Simulation summary

With r²SCAN+rVV10, we obtain for the ligand transfer F* + Sn(acac)2 → acac* + SnF(acac), which hands acac to a top Sr atom (originally bonded to 7 F) on SrF₂(111) (surface area of 1.29 nm² per cell) an equilibrium length of the newly formed O-Sr bond in the optimized product structure of 2.77 angstrom.